Co2NiRuSi4 (R-3m) / DFT (PBE) / calculated band-gap energy 0.00 eV
Ga2InO6Sc (R3) / PW91 / calculated band-gap energy 2.86 eV
AsLaTe (Pnma), (001) in-plane biaxial strain of +3.6% / DFT (r2SCAN) (remark: doubtful: the gap is so narrow that the bands may be crossed or inverted) / calculated band-gap energy 0.07 eV
zircon-type HfO4Si / DFT (PBEsol) / calculated band-gap energy 5.45 eV; vs lab value: HfO4Si (amorphous): band gap 6.0 eV
wurtzite BN, (11-20) in-plane biaxial strain of +2% / PBEsol+D3(BJ) / calculated band-gap energy 4.87 eV; vs lab value: unstrained BN (phase not stated): band gap 6.0 eV (indirect)
Pb2ZrTiO6 (I4mm), +2.4% uniaxial strain along [001] / DFT (PBE) / calculated band-gap energy 2.27 eV
O6Pb2SnZr (P4/mmm), in the Pb2TiSnO6 lattice / PW91 / calculated band-gap energy 2.52 eV
SnGe (I-4m2), -1% uniaxial strain along [110] / DFT-LDA / calculated band-gap energy 0.00 eV
Hf2NiPtSn2 (R3m) / GW (G0W0@PBE) / calculated band-gap energy 0.95 eV
C2Ge2HfSi3 (Pm) / DFT (PBEsol) / calculated band-gap energy 0.00 eV
NbSe2, sheet, +2% uniaxial strain along a shortest lattice vector, other dimensions held / WC / calculated band-gap energy 0.00 eV
V2SSe3 (P-3m1) / DFT-LDA / calculated band-gap energy 0.00 eV